Simulation summary

r2SCAN+rVV10 gives the neutral O_i defect in MnWO4 in Cmcm, No. 63 (36-atom cell, from the pure elements) (remark: not the ground state; doubtful: it includes the strain energy of another functional's geometry) an energy of formation of -0.6 eV.

r2SCAN gives the neutral Al_Ni defect in VNi2Al in P4/mmm, No. 123 (32-atom cell, from the pure elements) an energy of formation of 0.8 eV.

HSE06 gives a neutral As interstitial in HfZrTiPdNi3As4 in P1 (33-atom cell, from the pure elements) (remark: doubtful: it includes the strain energy of another functional's geometry) an energy of formation of 2.0 eV.

AM05 gives the neutral P_As defect in In2GaP2As in Cm, No. 8 (36-atom cell, from the pure elements) (remark: doubtful: it includes the strain energy of another functional's geometry) an energy of formation of 0.0 eV.